Calculated properties

Calculations on Y substituting for Ge in rutile germanium dioxide (defect charge of -1) with r²SCAN yield a nearest-neighbor Y–O distance (2 O atoms) of 2.11 Å and a 3rd to 6th shortest Y–O interatomic distance of 2.14 Å.